At the HSE06 level, Mg on Al's site next to interstitial H in wurtzite AlN [P63mc] (charge +1, spin 1/2, about Cs symmetry, nucleus: N with 4 Al at 1.88 to 1.90 Å, 2.93 Å from the atom with the most spin) shows a net p spin on the atom (in its PAW sphere) of 0.047 electrons.

According to PBEsol on HSE06 geometries, aluminum at the hafnium position complexed with niobium at the hafnium position (AlHf–NbHf) in monoclinic hafnium dioxide [#14] (charge +1, spin 1/2, about C1 symmetry, nucleus: O with 1 Al at 1.84 Å and 2 Hf at 2.04 to 2.14 Å, 2.65 Å from the atom with the most spin) (remark: a lower, rearranged state exists) has an isotropic ¹⁷O hyperfine coupling a of -7.62 MHz, an axial ¹⁷O hyperfine coupling b (A∥ = a + 2b) of -14.4 MHz, a quadrupole coupling eQVzz/h of ¹⁷O of -1.01 MHz and a net spin on the atom (in its Voronoi cell) of 0.092 electrons.

According to r2SCAN+rVV10, Re_3/CoSi2(111) (bare, Si-Co-Si-terminated) (lowest-energy 2D structure, lying flat) has a shortest Re-Re distance within the cluster of 2.78 Å, a shortest distance to a surface Si atom of 2.41 Å, a net Bader charge on the cluster of -0.60 e, a net Hirshfeld spin moment on the cluster of 2.4 μB and an adhesion energy against the free cluster frozen in this shape (positive if bound) of 15.12 eV.

At the HSE06//r2SCAN+rVV10 level, the removal of one surface atom as SiBr(g) on 4H-SiC(11-20) with 3.7 Br per nm² adsorbed onto the initially bare surface (1.07 nm² slab cell) (remark: not checked against measurements; an upper bound) shows a removal energy (at the easiest site found, with any ligands taken from the surface) of 4.83 eV.

At the PBEsol on rescaled r2SCAN geometries level, the Si_Ru-H_i pair in hexagonal elemental ruthenium [#194] (supercell with 96 lattice sites) (remark: not checked against measurements) shows a binding energy (of the most stable configuration found, positive if they attract) of 0.039 eV.

At the r2SCAN ΔSCF on HSE06 geometries level, a Ga atom (bonded to 1 H at 1.77 Å, 3 N at 1.98 to 2.09 Å and 1 O at 2.04 Å; bonded to the added H; 0.7 Å into the GaN from the interface at the Ga face (0001) of GaN) at interstitial H (charge -1; 0.1 Å into the amorphous Al2O3 from the interface at the Ga face (0001) of GaN) in a stack of Al2O3/GaN(0001) (remark: atoms' shifts narrowly missed their lab check; one small model of the interface; the glass has partly ordered) shows a core-level Ga 2p binding-energy shift (relative to the mean line inside the GaN without the defect) of -0.40 eV.

According to r2SCAN on HSE06 geometries, a titanium interstitial (Ti_i) in zinc blende gallium monoarsenide (charge +1, spin 3/2, about Td symmetry, nucleus: As with 4 Ga at 2.46 to 2.53 Å and 1 Ti at 2.85 Å, 2.85 Å from the atom with the most spin, mean of 6 alike) (remark: the isotropic part lacks core polarization; in a test radical the isotropic part was over 25% off the all-electron value) has an isotropic ⁷⁵As hyperfine coupling a of 5.60 MHz and an axial ⁷⁵As hyperfine coupling b (A∥ = a + 2b) of 9.20 MHz.

At the r2SCAN level, Li on Be's site next to a vacancy of O in wurtzite BeO [P63mc] (charge -1) (remark: leaves out electrons in basins with no nucleus) shows a Bader charge of Be (mean over 4 atoms 2.8 Å from the defect's centre) of 1.72 e and a Bader charge of O (one atom 3.2 Å from the defect's centre) of -1.74 e.

According to rev-vdW-DF2, an ordered monolayer of the thiol C11H25NS (R-SH → RS* + ½ H2, R = 11-aminoundecyl) on Ni(111) (clean surface) (molecular coverage 4.81 nm⁻², 1 per periodic cell) (remark: not checked against measurements; uncertain by about 0.2 μB) has a change in the ferromagnetic slab's spin moment on coating of -0.4 μB per molecule.

At the LC-ωPBE-D3(BJ)/SMD//B3LYP-D4 level, the Si-N bond-breaking reaction in wet etching of silicon nitride by aqueous F⁻ (cluster model Si(OH)3-NHSiH3) (extra explicit waters: 6, etchant: 1 M, mechanism: associative) (remark: this method missed its lab check; ωB97M-V's Si-N barriers are far below those from measured etch rates) shows a Gibbs energy barrier at 25 °C (largest rise from the reactants or any minimum reached first) of 47.9 kJ/mol and a log10 of the Eyring rate per bond in s⁻¹ (25 °C, 1 mol/L of etchant) of 4.4.

According to r2SCAN+rVV10, Al0.75Sc0.25N with 6.25% cation-site Si doping compensated by 2.08% cation-site vacancies in the layered-hexagonal (h-BN-type) phase, layers held planar (pinned to the wurtzite polymorph's (0001) surface mesh, biaxial in-plane strain of +2%, cation disorder from a single Al32Sc12Si3N48 SQS) has an effective coordination number of Al of 3.9, a mean bond length of Al of 1.898 Å, an effective coordination number of Sc of 4.6, a mean bond length of Sc of 2.065 Å, an effective coordination number of Si of 3.4 and a mean bond length of Si of 1.739 Å.

At the G0W0@ωB97X-D3(BJ)//ωB97X-D3(BJ) level, gaseous HfCl3(NEtMe) (name: trichloro(ethylmethylamido)hafnium) (remark: not checked against measurements) shows a binding energy of occupied level 1 (counted from the highest, with levels of like energy grouped) of 9.4 eV, a binding energy of occupied level 2 (counted from the highest, with levels of like energy grouped) of 11.6 eV, a binding energy of occupied level 3 (counted from the highest, with levels of like energy grouped) of 11.6 eV, a binding energy of occupied level 4 (counted from the highest, with levels of like energy grouped) of 11.9 eV, a binding energy of occupied level 5 (counted from the highest, with levels of like energy grouped) of 12.0 eV and a binding energy of occupied level 6 (counted from the highest, with levels of like energy grouped) of 12.4 eV.

At the r2SCAN+rVV10 level, the band of the bend of CH bonded to two C and Rh (the 2nd highest in wavenumber of 6 such; one mode per cell) at the reacting site after the step RuCp2 → Ru(C5H5)* + C5H5* on bare (111)-oriented Rh (1.0 nm² per periodic cell) (remark: such values missed their lab check in r2SCAN+rVV10; the product may have lower forms) shows a harmonic wavenumber of 1247 cm-1 and a harmonic wavenumber with D in place of H of 973 cm-1.

According to rev-vdW-DF2, loss of one H atom from adsorbed CH2CHNH2 to the surface, forming CHCHNH2* and H*, on Al-terminated Ni2Al3(10-11) (remark: this method missed its lab check; a much lower path may exist) has an activation barrier from the adsorbed reactant of 1.56 eV and an energy of the transition state relative to the gas-phase reactant of -0.73 eV.

At the r2SCAN on r2SCAN+rVV10 geometries level, 2H-MoS2 (P63/mmc) with N on 2.08% of the S sites (7.7×10²⁰ cm⁻³) (bulk layered crystal, periodic array of neutral dopants, at the undoped r2SCAN+rVV10 lattice) (remark: the same calculation in HSE06 missed its lab check) shows a change from spin-orbit coupling in the optical effective mass (undoped host with as many holes in rigid bands) of 0.0 %.

At the r2SCAN molecular dynamics level, one impact of a neutral 5 eV O atom on NH2- and NH-containing a-Si3N4 in a rearranged atomic configuration (perpendicular impact on a slab at 0 K, lateral offsets of 1.12 Å from N lying 4.2 Å below the uppermost host atom and 0.41 Å from Si lying 5.2 Å below it, depth negative above that atom) (remark: one trajectory, not a mean; a learned potential made the glass) shows a depth of the projectile (at 1.2 fs) of -0.89 Å, a depth of the projectile (at 9.2 fs) of -0.26 Å, a depth of the projectile (at 17.2 fs) of 0.37 Å, a depth of the projectile (at 25.2 fs) of 1.00 Å, a depth of the projectile (at 33.1 fs) of 1.63 Å and a depth of the projectile (at 41 fs) of 2.26 Å.